DFT results

compound, space group, system, method, result, measured
(111)-oriented L12 MnPd3 surface, #221, 11.1 Å thick, hybrid DFT (HSE06), spin polarisation near the Fermi level -22.43 %; largest spin moment on one atom 4.526 μB, -
Rb2LiRhH6, #164, -, r2SCAN+D3(BJ), volume 14.5 Å³ per atom, -
chalcostibite CuSbS2, -, "Au_Cu, 1 of 8 replaced", hybrid DFT (HSE06), computed widest gap near the Fermi level 1.521 eV; computed gap between filled and empty levels 1.521 eV, undoped CuSbS2 (Pnma): band gap = 1.5 eV
Ca2Pt3CuAl4, P-4m2, "neutral Al vacancy (site 1 of 3), 30-atom cell", HSE12, density of states within about 0.4 eV of the Fermi level 0.351 states/eV per atom, -